DFT results

Ge1 O4 Si1 (P-42₁m, No. 113), neutral vacancy on the Si sublattice, 24-atom supercell, referenced to the pure elements by DFT (LDA) (remark: doubtful: it includes the strain energy of another functional's geometry) → formation energy 15.12 eV
I1 Mn1 O6 Rb1 (P312, No. 149), neutral interstitial Mn, 27-atom supercell, referenced to the pure elements by DFT-PBEsol → formation energy 1.67 eV
Ni5InP (P4/mmm), neutral Ni vacancy (12-fold site), 28-atom cell, from the pure elements by DFT-r2SCAN → formation energy 0.52 eV
C2 In1 Mg1 Ti4 (P-6m2, No. 187), neutral Ti-on-In antisite, 32-atom supercell, referenced to the pure elements by TM (remark: doubtful: it includes the strain energy of another functional's geometry) → formation energy 1.25 eV
Ge3 Si2 (C2/c, No. 15), neutral Ge-on-Si antisite (next to 4 Ge), supercell size: 50 atoms, chemical potential limit: Ge-rich by DFT-HSE06 (remark: doubtful: it includes the strain energy of another functional's geometry) → formation energy 0.02 eV
Bi4 Sb1 Y5 (Immm, No. 71), neutral H interstitial defect, 30-atom supercell, referenced to the pure elements by r2SCAN+SOC (remark: doubtful: it includes the strain energy of another functional's geometry) → formation energy 0.85 eV
Sc2RhGeSi (C2/m), neutral Sc vacancy (6-fold site), 30-atom cell, from the pure elements by r2SCAN+SOC (remark: doubtful: it includes the strain energy of another functional's geometry) → formation energy 3.21 eV
B6P2AsSb3 (P3m1), neutral Sb vacancy (site 1 of 3), 48-atom cell, from the pure elements by PET-OMat-S (machine-learned potential) → formation energy 4.50 eV
SrCaPt (F-43m), neutral Sr-on-Ca antisite, 48-atom cell, from the pure elements by DFT-r2SCAN → formation energy 0.06 eV
Nb5W4Al (P4/mmm), neutral Al-on-W antisite (14-fold site), 40-atom cell, from the pure elements by DFT-PBEsol → formation energy 0.12 eV
Co1 Pt14 V1 (P4/mmm, No. 123), neutral Co-on-Pt antisite (site 1 of 5), 32-atom supercell, referenced to the pure elements by DFT-PBEsol → formation energy -0.06 eV
Cd1 S1 Te3 Zn3 (Pm, No. 6), neutral S-on-Te antisite (site 1 of 3), 32-atom supercell, referenced to the pure elements by MACE-MPA-0 (machine-learned potential) → formation energy -0.26 eV
Al3 Ga1 In2 Sb6 (P1, No. 1), neutral vacancy on the Sb sublattice (site 3 of 3), 36-atom supercell, referenced to the pure elements by DFT-r2SCAN (remark: doubtful) → formation energy 3.15 eV
K2 Mg2 O7 Si2 (P-31m, No. 162), neutral vacancy on the Si sublattice, 39-atom supercell, referenced to the pure elements by DFT-HSE06 (remark: doubtful: it includes the strain energy of another functional's geometry) → formation energy 15.08 eV
Al6 As1 P2 Sb3 (P3m1, No. 156), neutral P-on-As antisite, 48-atom supercell, referenced to the pure elements by DFT-r2SCAN → formation energy -0.07 eV
O3 Sr1 Tc1 (Imma, No. 74), neutral vacancy on the O sublattice (6-fold site), 30-atom supercell, referenced to the pure elements by r2SCAN+D3(BJ) → formation energy 4.50 eV